An O atom (bonded to 2 In, 1 Ga and 1 Zn; 3.60 Å from the defect) at an O vacancy (charge +2; the missing O was bonded to 1 In and 2 Ga; nearest metals Ga at 2.1 Å, Ga at 2.2 Å, In at 2.8 Å, In at 3.4 Å and In at 3.5 Å) in amorphous 3:1:1 indium-gallium-zinc oxide was studied in HSE06 on r2SCAN geometries (remark: such values missed their lab check; a learned potential made the glass), where its oxygen-17 quadrupolar coupling C_Q equals 3.93 MHz.

An O atom (bonded to 4 Zn; 3.09 Å from the defect) at interstitial H (charge +1; as a hydroxyl; nearest metals Zn at 2.4 Å, Ga at 2.6 Å, Zn at 2.6 Å, Zn at 2.7 Å and In at 2.8 Å) in amorphous 5:1:6 indium-gallium-zinc oxide was studied in HSE06 on r2SCAN geometries (remark: such values missed their lab check; a learned potential made the glass), where its oxygen-17 quadrupolar coupling C_Q equals 0.81 MHz.

An O atom (bonded to 2 In and 2 Ga at 1.87 to 2.41 Å) in amorphous 2:3:1 indium-gallium-zinc oxide (pristine, quenched model 5) was studied in HSE06 on r2SCAN geometries (remark: such values missed their lab check; a learned potential made the glass; the sign means little, as η is near 1), where its oxygen-17 quadrupolar coupling C_Q equals -2.78 MHz.

Within HSE06 on r2SCAN geometries, an O atom (bonded to 1 In and 2 Ga; 3.67 Å from the defect) at interstitial H (charge +1; as a hydroxyl; nearest metals In at 2.6 Å, Zn at 2.7 Å, In at 2.8 Å, Zn at 2.9 Å and In at 3.0 Å) in amorphous 1:2:1 indium-gallium-zinc oxide (remark: such values missed their lab check; a learned potential made the glass) is found to have an oxygen-17 quadrupolar coupling C_Q of 4.94 MHz.